Computed values

When rhombohedral NiNa2O6 [R-3, no. 148] is calculated with PBE, the mass density is 3.351 g cm⁻³, the mean distance to the closest neighbouring atom is 1.695 Å, the unit cell dimension a is 6.188 Å, the unit-cell parameter c is 8.995 Å and the average distance from the Ni site to its 6 nearest neighbors is 1.944 Å.